r2SCAN meta-GGA gives MoLa15O16Se4S8 in Pmm2, #25 a volume of 20.5 Å³ per atom. GGA-PBEsol gives Re2BC in P-3m1, #164 a shear modulus of 282 GPa and a Young's modulus of 688 GPa. r²SCAN+rVV10 gives InSeCl (indium selenide chloride) in P2_1/c, #14 a density of 4.79 g/cm³, an energy above competing phases of -21 meV/atom and a cohesive energy of 3.26 eV/atom. Experimentally, InSeCl (CdCl2 type, R-3m) has a density of 4.52 g/cm³ (experimental density, not X-ray). r2SCAN meta-GGA predicts that the He interstitial (He_i) in MnP-type platinum monogermanide in Pnma, #62 has a binding energy of one added He atom of -2.36 eV, a volume that one added He atom takes up of 6.1 Å³ and a change of the cell's net moment with one He atom added of 0.00 μB. r2SCAN meta-GGA predicts that Hf5C3Te in P-62m, #189 has a volume of 15.9 Å³ per atom. r2SCAN meta-GGA predicts that Ca3Pd15Bi2 in P-6m2 has a volume of 17.1 Å³ per atom. r2SCAN meta-GGA predicts that Sn10AgIr11Te2 in P-3m1, #164 has a volume of 20.0 Å³ per atom. r2SCAN meta-GGA gives Cd2Zr5B8 in P-3m1, #164 a volume of 12.6 Å³ per atom. r2SCAN meta-GGA predicts that WTiN2 in Pnma, #62 has a shear modulus of 231 GPa and a Young's modulus of 568 GPa. r2SCAN meta-GGA gives Th4Fe4AlSi3 in P4mm a shear modulus of 44 GPa and a Young's modulus of 111 GPa. r2SCAN meta-GGA predicts that alpha-VBiPbO5 has a shear modulus of 23 GPa and a Young's modulus of 60 GPa. HSE06 hybrid DFT gives BaCeO6 in Pm-3, #200 a calculated least direct gap of 2.38 eV and a calculated band gap with spin-orbit coupling of 2.30 eV. r2SCAN meta-GGA predicts that the (010) surface of TaCo5 in Pmmn has a surface energy of 2.64 J/m². RPBE predicts that the (001) surface of TiPd4Zn3 in P21/m (slab: large) has an adsorption energy of O by RPBE of 0.98 eV, an adsorption energy of CO by RPBE of -0.64 eV and an adsorption energy of O less that of CO by RPBE of 1.62 eV. r2SCAN meta-GGA predicts that ordered In0.25Al0.75P in P6_3mc, #186 has an energy of formation of -0.64 eV per atom. rev-vdW-DF2 predicts that Sn28O41Se in P1 has a density of 5.43 g/cm³ and an energy above competing phases of 54 meV/atom.